DFT results

[MS2] LaPdZnGe2 in I-4m2, -1% biaxial strain in the (110) plane: electronic DOS in a window of about ±0.2 eV centered on the Fermi energy = 0.249 states/eV per atom
[r2SCAN] GeSi5N8 in F-43m, +0.8% uniaxial strain along [111]: lattice parameter a = 7.824 Å, D_calc = 4.509 g cm⁻³, average nearest-neighbor distance ⟨dNN⟩ = 1.835 Å, shortest Ge nearest-neighbour distance = 1.847 Å, maximum first-shell Ge–neighbour separation r_max = 1.857 Å, mean transverse normal strain = -0.075 %
[HSE06] rhombohedral cadmium hafnate in R-3, (10-10) in-plane biaxial strain of +1.6%: theoretical band gap = 4.41 eV
[PBEsol] orthorhombic barium zinc oxide in Cmcm, (010) in-plane biaxial strain of +1%: theoretical Eg^dir = 2.218 eV